Simulation summary

Ru₃Pt₅ (P4/mmm)
functional: PET-OMat-S (machine-learned potential)
volume: 15 Å³/atom

SrAg₂GaS₄ (I-42m)
functional: PBEsol
volume: 21 Å³/atom

K₃NaOBr₂ (I4mm)
functional: MACE-MPA-0 (machine-learned potential)
volume: 31 Å³/atom

Nb₅Mo (C2/m)
functional: PET-MAD-S 1.6 (machine-learned potential)
volume: 18 Å³/atom

MgCd₂Y₃PtCu₂ (Amm2)
functional: PET-OMat-S (machine-learned potential)
volume: 22 Å³/atom

Ag₂TeCl₆ (R-3)
functional: rev-vdW-DF2
volume: 25 Å³/atom

ordered Hf₀.₇₅Zr₀.₂₅TiMnRu (P-43m)
functional: PBEsol
volume: 15 Å³/atom

MoPd₃Se₈ (R-3)
functional: r²SCAN
remark: doubtful: a missing or small moment may come from starting with too little spin, or none
volume: 20 Å³/atom

NiCu₂Al (I-4m2)
functional: r²SCAN
volume: 12 Å³/atom

Ho2CF2 (P-3m1)
functional: PBEsol
volume: 14 Å³/atom

ordered NbPtS₂Te₀.₅Se₁.₅ (P1)
functional: r2SCAN+D3(BJ)
volume: 21 Å³/atom

Y₅SbBi₄ (Immm)
functional: r²SCAN
volume: 31 Å³/atom

Nb₂WTiO₈ (Cmmm)
functional: PBEsol
volume: 11 Å³/atom

Sr2AgCuO4 (P4/mmm)
functional: PBEsol
volume: 14 Å³/atom

Ta₂CoAl₃ (P6₃/mmc)
functional: r²SCAN
volume: 15 Å³/atom

Bi8O8Te3S (P4/mmm)
functional: MACE-MPA-0 (machine-learned potential)
volume: 20 Å³/atom